DFT results

HSE06 gives V_O near the a-La<sub>2</sub>O<sub>3</sub>/a-HfO<sub>2</sub> interface (5.7 Å deep in the a-La<sub>2</sub>O<sub>3</sub> layer measured from interface 1, bonded to 4 La) (remark: one site in one model; this method missed its lab check) an A<sub>iso</sub>(139La) of the atom with the highest spin population, q = -1 of 285.2 MHz.